Computed values

1. Sn$_{3}$V$_{2}$O$_{8}$, 2D sheet, strained +1.2% along both in-plane axes: HSEsol ionization potential 6.34 eV
2. molybdenum(III) chloride (MoCl$_{3}$), 2D sheet: DFT-PBE (remark: not the ground state) ionization potential 5.32 eV
3. CdBr2, sheet: revPBE+D3(BJ) ionization potential 7.09 eV
4. Bi2 S1 Se1 Te1, 2D sheet: DFT-PBEsol (remark: doubtful) ionization potential 5.92 eV
5. BiSbSe$_{3}$, 2D sheet: hybrid DFT (HSE06) (remark: doubtful) ionization potential 5.95 eV
6. GeSb$_{2}$SeTe$_{3}$, 2D sheet: RPBE (remark: doubtful) ionization potential 4.83 eV
7. MoW$_{3}$Se$_{8}$, 2D sheet, strained +2% along both in-plane axes: LAK ionization potential 5.43 eV
8. InGaS$_{2}$, 2D sheet, strained +1% along both in-plane axes: optB86b-vdW (remark: doubtful) ionization potential 6.63 eV
9. zinc monoxide (ZnO), 2D sheet: DFT-PBEsol ionization potential 4.21 eV
10. Ge$_{2}$SeTe, 2D sheet, strained +2% along both in-plane axes: rev-vdW-DF2 ionization potential 4.71 eV
11. Ba$_{3}$SnO$_{4}$, 2D sheet, lattice fixed to that of Sr$_{3}$SnO$_{4}$: hybrid DFT (HSE06) (remark: doubtful) ionization potential 3.30 eV
12. Sn3GeO4, sheet: r²SCAN+rVV10 ionization potential 5.69 eV
13. Sb$_{4}$S$_{3}$Te$_{3}$, 2D sheet, strained +2% along both in-plane axes: DFT-PBE (remark: doubtful) ionization potential 6.01 eV
14. WSeTe, 2D sheet, uniaxial strain of +1% parallel to the shortest primitive vector: DFT-PBEsol ionization potential 4.87 eV
15. SnSb$_{2}$Te$_{4}$, 2D sheet, uniaxial strain of +6% in the sheet plane, transverse to the shortest primitive vector, no Poisson relaxation: DFT-PBEsol ionization potential 4.96 eV
16. Hf$_{2}$ZrS$_{2}$Se$_{4}$, 2D sheet: DFT (r2SCAN) ionization potential 6.06 eV
17. germanium monophosphide (GeP), 2D sheet, strained +2.25% along both in-plane axes: DFT (LDA) ionization potential 5.81 eV
18. Sn$_{2}$VS$_{4}$Se$_{2}$, 2D sheet: DFT-PBE (remark: doubtful) ionization potential 5.87 eV
19. WSSe, 2D sheet, uniaxial ΔL/L$_{0}$ = +1% along the in-plane direction orthogonal to a shortest lattice vector: RPBE ionization potential 5.22 eV
20. Bi4Sb2Te9, sheet, -1% biaxial strain in its plane: DFT-PBEsol ionization potential 5.09 eV
21. W2S3Se, sheet, +0.5% uniaxial strain in its plane, at right angles to a shortest lattice vector: optB88-vdW (remark: doubtful) ionization potential 5.55 eV
22. TiSnF$_{8}$, 2D sheet, strained -2% along both in-plane axes: DFT-PBE ionization potential 10.71 eV
23. Ge$_{2}$SSe, 2D sheet: DFT-PBE ionization potential 4.19 eV
24. Al$_{5}$InTe$_{3}$Se$_{3}$, 2D sheet: DFT (LDA) (remark: doubtful) ionization potential 5.54 eV